First-principles data

[Boltzmann equation in the hybrid HSE06, with Ru's mass set to 69.7] RuBO3 (R-3c, #167), temperature: 300, mass of: Ru, mass: 69.7 (remark: without scattering by spins): mean lattice thermal conductivity at 300 K by the Boltzmann equation in HSE06, with one element's mass changed = 55.85 W/(m K), lattice thermal conductivity in its best direction at 300 K by the Boltzmann equation in HSE06, with one element's mass changed = 57.53 W/(m K), lattice thermal conductivity in its worst direction at 300 K by the Boltzmann equation in HSE06, with one element's mass changed = 52.50 W/(m K), ratio of the best direction's lattice thermal conductivity to the worst's at 300 K by the Boltzmann equation in HSE06, with one element's mass changed = 1.10, mean lattice thermal conductivity with one isotope of each element at 300 K by the Boltzmann equation in HSE06, with one element's mass changed = 58.40 W/(m K), lattice thermal conductivity along a at 300 K by the Boltzmann equation in HSE06, with one element's mass changed = 57.53 W/(m K)
[Boltzmann equation in the hybrid HSE06, with O's mass set to 4] pyrite-type SnO2 (Pa-3, #205), temperature: 300, mass of: O, mass: 4.0: mean lattice thermal conductivity at 300 K by the Boltzmann equation in HSE06, with one element's mass changed = 39.14 W/(m K), lattice thermal conductivity in its best direction at 300 K by the Boltzmann equation in HSE06, with one element's mass changed = 39.14 W/(m K), lattice thermal conductivity in its worst direction at 300 K by the Boltzmann equation in HSE06, with one element's mass changed = 39.14 W/(m K), ratio of the best direction's lattice thermal conductivity to the worst's at 300 K by the Boltzmann equation in HSE06, with one element's mass changed = 1.00, mean lattice thermal conductivity with one isotope of each element at 300 K by the Boltzmann equation in HSE06, with one element's mass changed = 43.45 W/(m K), mean width of the phonons, as a share of their frequency, at 300 K by the Boltzmann equation in HSE06, with one element's mass changed = 0.63 %
[Boltzmann equation in the hybrid HSE06, with Cu's mass set to 7] Cu2Ta4O11 (C2/c, #15), temperature: 300, mass of: Cu, mass: 7.0: mean lattice thermal conductivity at 300 K by the Boltzmann equation in HSE06, with one element's mass changed = 2.96 W/(m K), mean lattice thermal conductivity with one isotope of each element at 300 K by the Boltzmann equation in HSE06, with one element's mass changed = 2.96 W/(m K), mean width of the phonons, as a share of their frequency, at 300 K by the Boltzmann equation in HSE06, with one element's mass changed = 3.06 %, share of the lattice thermal conductivity that is tunnelling between modes at 300 K by the Boltzmann equation in HSE06, with one element's mass changed = 21.85 %, share of the heat-carrying phonons' scattering that is by four-phonon collisions at 300 K by the Boltzmann equation in HSE06, with one element's mass changed = 12.4 %, free path beyond which half of the heat is carried at 300 K by the Boltzmann equation in HSE06, with one element's mass changed = 10.0 nm
[Boltzmann equation in the hybrid HSE06, with Sc's mass set to 175] 3R-CuScO2, temperature: 300, mass of: Sc, mass: 175.0: mean lattice thermal conductivity at 300 K by the Boltzmann equation in HSE06, with one element's mass changed = 27.03 W/(m K), lattice thermal conductivity in its best direction at 300 K by the Boltzmann equation in HSE06, with one element's mass changed = 37.33 W/(m K), lattice thermal conductivity in its worst direction at 300 K by the Boltzmann equation in HSE06, with one element's mass changed = 21.87 W/(m K), ratio of the best direction's lattice thermal conductivity to the worst's at 300 K by the Boltzmann equation in HSE06, with one element's mass changed = 1.71, mean lattice thermal conductivity with one isotope of each element at 300 K by the Boltzmann equation in HSE06, with one element's mass changed = 27.27 W/(m K), mean width of the phonons, as a share of their frequency, at 300 K by the Boltzmann equation in HSE06, with one element's mass changed = 1.39 %
[Boltzmann equation in the hybrid HSE06, with Ga's mass set to 102.9] Cu2GaRhO4 (P-3m1, #164), temperature: 300, mass of: Ga, mass: 102.9: mean lattice thermal conductivity at 300 K by the Boltzmann equation in HSE06, with one element's mass changed = 35.32 W/(m K), lattice thermal conductivity in its best direction at 300 K by the Boltzmann equation in HSE06, with one element's mass changed = 40.36 W/(m K), lattice thermal conductivity in its worst direction at 300 K by the Boltzmann equation in HSE06, with one element's mass changed = 32.80 W/(m K), ratio of the best direction's lattice thermal conductivity to the worst's at 300 K by the Boltzmann equation in HSE06, with one element's mass changed = 1.23, mean lattice thermal conductivity with one isotope of each element at 300 K by the Boltzmann equation in HSE06, with one element's mass changed = 36.11 W/(m K), mean width of the phonons, as a share of their frequency, at 300 K by the Boltzmann equation in HSE06, with one element's mass changed = 1.11 %
[Boltzmann equation in the hybrid HSE06, with Zn's mass set to 24.3] MgZnO2 (R-3m, #166), temperature: 300, mass of: Zn, mass: 24.3: mean lattice thermal conductivity at 300 K by the Boltzmann equation in HSE06, with one element's mass changed = 20.50 W/(m K), lattice thermal conductivity in its best direction at 300 K by the Boltzmann equation in HSE06, with one element's mass changed = 21.11 W/(m K), lattice thermal conductivity in its worst direction at 300 K by the Boltzmann equation in HSE06, with one element's mass changed = 19.28 W/(m K), ratio of the best direction's lattice thermal conductivity to the worst's at 300 K by the Boltzmann equation in HSE06, with one element's mass changed = 1.09, mean lattice thermal conductivity with one isotope of each element at 300 K by the Boltzmann equation in HSE06, with one element's mass changed = 21.28 W/(m K), mean width of the phonons, as a share of their frequency, at 300 K by the Boltzmann equation in HSE06, with one element's mass changed = 1.85 %
[Boltzmann equation in the hybrid HSE06, with S's mass set to 72.6] ZnGe8S (Imm2, #44), temperature: 300, mass of: S, mass: 72.6: mean lattice thermal conductivity at 300 K by the Boltzmann equation in HSE06, with one element's mass changed = 15.38 W/(m K), mean lattice thermal conductivity with one isotope of each element at 300 K by the Boltzmann equation in HSE06, with one element's mass changed = 16.44 W/(m K), mean width of the phonons, as a share of their frequency, at 300 K by the Boltzmann equation in HSE06, with one element's mass changed = 0.69 %, share of the lattice thermal conductivity that is tunnelling between modes at 300 K by the Boltzmann equation in HSE06, with one element's mass changed = 3.73 %, share of the heat-carrying phonons' scattering that is by four-phonon collisions at 300 K by the Boltzmann equation in HSE06, with one element's mass changed = 8.5 %, free path beyond which half of the heat is carried at 300 K by the Boltzmann equation in HSE06, with one element's mass changed = 122.5 nm
[Boltzmann equation in the hybrid HSE06, with S's mass set to 79] CuBe2BS4 (I-42m, #121), temperature: 300, mass of: S, mass: 79.0: mean lattice thermal conductivity at 300 K by the Boltzmann equation in HSE06, with one element's mass changed = 23.00 W/(m K), lattice thermal conductivity in its best direction at 300 K by the Boltzmann equation in HSE06, with one element's mass changed = 23.78 W/(m K), lattice thermal conductivity in its worst direction at 300 K by the Boltzmann equation in HSE06, with one element's mass changed = 22.61 W/(m K), ratio of the best direction's lattice thermal conductivity to the worst's at 300 K by the Boltzmann equation in HSE06, with one element's mass changed = 1.05, mean lattice thermal conductivity with one isotope of each element at 300 K by the Boltzmann equation in HSE06, with one element's mass changed = 24.15 W/(m K), mean width of the phonons, as a share of their frequency, at 300 K by the Boltzmann equation in HSE06, with one element's mass changed = 0.55 %